{"formula": "bare Au(111)", "case": "ordered monolayer of the amine C10H6F17N (R-NH2 → RNH2*, R = 1H,1H,2H,2H-perfluorodecyl), 2.75 molecules per nm², 1 per cell", "xc": "r2SCAN+rVV10 on rev-vdW-DF2 geometries", "remark": "this kind of calculation missed its lab check; such changes were mostly too negative; without the herringbone reconstruction", "change in work function after coating (Δφ) [eV]": -1.23}